DFT results

AgAl₈ intermetallic in No. 139, (110) surface, 12.1 Å thin film by TM (remark: doubtful) -> near-Fermi-level density of states (DOS, window half-width ≈ 0.2 eV) 0.371 states/eV per atom
Sb₅Se₈ (001) in No. 216, 5.8 Å thin film by r²SCAN -> near-Fermi-level density of states (DOS, window half-width ≈ 0.2 eV) 0.351 states/eV per atom
CaLa, (110) film, about 10 Å thick ({100} on the underlying cubic axes), with Li for the outermost Ca by r²SCAN -> near-Fermi-level density of states (DOS, window half-width ≈ 0.2 eV) 1.204 states/eV per atom
NbMnFeAl intermetallic in No. 216, (110) surface, 8.3 Å thin film by GGA-PBEsol -> near-Fermi-level density of states (DOS, window half-width ≈ 0.2 eV) 0.872 states/eV per atom, near-EF spin polarization -25.30 %, maximum site-projected spin moment 2.714 μ_B
Sc₂Pt₂In intermetallic in No. 127, (101) surface, 12.1 Å thin film by LDA (remark: doubtful) -> near-Fermi-level density of states (DOS, window half-width ≈ 0.2 eV) 0.697 states/eV per atom
Sc₄PtNi₃ intermetallic in No. 166, (112̄0) surface, 6.7 Å thin film by GGA-PBEsol (remark: doubtful) -> near-Fermi-level density of states (DOS, window half-width ≈ 0.2 eV) 0.767 states/eV per atom
NiCu3 in I4/mmm by r²SCAN -> near-Fermi-level density of states (DOS, window half-width ≈ 0.2 eV) 0.344 states/eV per atom
CsCo₂S₂ (cesium cobalt sulfide) in No. 139, (100) surface, 7.4 Å thin film by r²SCAN -> near-Fermi-level density of states (DOS, window half-width ≈ 0.2 eV) 0.480 states/eV per atom, near-EF spin polarization -19.15 %, maximum site-projected spin moment 1.681 μ_B
Au₂GaSn₂ intermetallic in No. 36 by GGA-PBEsol -> near-Fermi-level density of states (DOS, window half-width ≈ 0.2 eV) 0.252 states/eV per atom
La2AgCu in Pmn21, (010) surface, 7.5 Å film by HSE12 -> near-Fermi-level density of states (DOS, window half-width ≈ 0.2 eV) 0.508 states/eV per atom
V2GaC in P63/mmc by rev-vdW-DF2 -> near-Fermi-level density of states (DOS, window half-width ≈ 0.2 eV) 0.586 states/eV per atom
Ti₂ZrMoC₄ (titanium zirconium molybdenum carbide) in No. 160, (112̄0) surface, 4.7 Å thin film by GGA-PBEsol -> near-Fermi-level density of states (DOS, window half-width ≈ 0.2 eV) 0.507 states/eV per atom